First-principles data

When Ti substituting for Zr (8-fold site) in Zr5GaSn3 (P63/mcm) (1 in 20) is calculated with HSE06, the substitution energy E_sub is 0.48 eV.

When lead on the indium site in orthorhombic AgInTe2 (Pna2_1) (1 out of 8) is calculated with PET-OMat-S (machine-learned potential), the substitution energy E_sub is 0.79 eV.

We ran HSE06 on tin on the indium site in D019 Ti3In (P6_3/mmc) (1 out of 6) and found that its substitution energy E_sub is -0.78 eV.

We ran PBEsol on germanium on the aluminum site (4-fold site) in tetragonal Sr2Ag4ZnAl3 (P-4m2) (1 out of 12) and found that its substitution energy E_sub is -0.25 eV.

We ran PET-OMat-S (machine-learned potential) on vanadium on the molybdenum site in tetragonal Ta3Mo2 (I4/mmm) (1 out of 10) and found that its substitution energy E_sub is 0.48 eV.

We ran PET-OMat-S (machine-learned potential) on germanium on the gallium site in MAX-phase Ta2GaC (1 out of 8) and found that its substitution energy E_sub is 0.12 eV.

When Ta substituting for Ti in TiNi2ZnAl4 (I4/mmm) (1 in 4) is calculated with r²SCAN+SOC (remark: doubtful: it includes the strain energy of another functional's geometry), the substitution energy E_sub is 0.31 eV.

We ran r²SCAN+D3(BJ)+SOC on germanium on the arsenic site in tetragonal CuGa3As2Se2 (P-4m2) (1 out of 8) (remark: doubtful: it includes the strain energy of another functional's geometry) and found that its substitution energy E_sub is 1.02 eV.

When manganese on the niobium site in hexagonal NbAu2 (P6/mmm) (1 out of 9) is calculated with r2SCAN (remark: doubtful), the substitution energy E_sub is 0.34 eV.

We ran HSE06 on Ag substituting for Rh in Ca2Rh3Pt (R-3m) (1 in 12) (remark: doubtful: it includes the strain energy of another functional's geometry) and found that its substitution energy E_sub is 0.33 eV.

We ran PBEsol on magnesium on the indium site in rhombohedral InFeB2O6 (R-3) (1 out of 7) (remark: not the ground state) and found that its substitution energy E_sub is -1.28 eV.

We ran PBEsol on Si substituting for In in InGaSb2 (C222) (1 in 8) and found that its substitution energy E_sub is 0.75 eV.

We ran PET-OMat-S (machine-learned potential) on Ta substituting for W in ZnWN2 (P63mc) (1 in 8) and found that its substitution energy E_sub is -0.86 eV.

When Pb substituting for In (6-fold site) in CsIn3 (F222) (1 in 18) is calculated with r²SCAN+rVV10, the substitution energy E_sub is 0.46 eV.

We ran r2SCAN on ruthenium on the iridium site in cubic MgNbIrNi (F-43m) (1 out of 8) and found that its substitution energy E_sub is 0.70 eV.

We ran PBEsol on germanium on the lead site (next to 5 S and 1 Se) in triclinic Pb7SnS6Se2 (P-1) (1 out of 14) and found that its substitution energy E_sub is 0.77 eV.